Simulation summary

Ag2SrGeS2Se2 (P1, triclinic), P1 ordered phase, 56% dissimilar pairs by r²SCAN -> m_e* 0.24 m_e
C10H8BrP3O2 (P2_1/m, monoclinic) by TASK -> m_e* 2.75 m_e
Sn3P4 (P-43m), +0.8% biaxial strain in the (111) plane by GGA-PBEsol -> m_e* 0.30 m_e
Kr (Fm-3m), +3% biaxial strain in the (111) plane, other dimensions held by mBEEF -> m_e* 0.56 m_e [expt.: unstrained Kr (solid, Fm-3m): electron mass 0.5 m_e (from Wannier series of methyl iodide impurity, impurity absorption spectra)]
Si2CO6 (C222, orthorhombic) by GGA-PBEsol -> m_e* 0.54 m_e
Nb4Li4SO7 (Cm, monoclinic), (001) plane strained biaxially by +1.5% by BEEF-vdW (remark: doubtful) -> m_e* 2.76 m_e
Cu2ZnGeS2Te2 (C2) by r²SCAN -> m_e* 0.09 m_e
Pb3MgS4 (C2/m, monoclinic), (001) plane strained biaxially by +1% by r²SCAN -> m_e* 0.27 m_e
O (C2/m), at 4.5 GPa by HSE06+D3(BJ) -> m_e* 1.12 m_e
3R-WS2 (R3m), +3% shear strain between [1-100] and [11-20] by r2SCAN+D3(BJ) (remark: doubtful) -> m_e* 0.58 m_e
carbon dioxide (P4_2/mnm, tetragonal) by HSE12 -> m_e* 0.70 m_e
monoclinic Cu2SiS3 by GGA-PBEsol -> m_e* 0.21 m_e
Sc3Ga2Al3N8 (Cmm2) by r²SCAN -> m_e* 0.48 m_e
strontium monoselenide (Pm-3m, cubic), in the unit cell of BaSe by MS-B86bl -> m_e* 0.43 m_e
ordered Mg0.5Cd0.25Zn0.25O (P3m1, trigonal), (0001) plane strained biaxially by +1.2% by GGA-PBEsol -> m_e* 0.24 m_e
ordered CsLaTe0.5Se1.5 (P3m1, trigonal), biaxially strained by +3% in the (11-20) plane, cell otherwise fixed by HSE (remark: doubtful) -> m_e* 0.57 m_e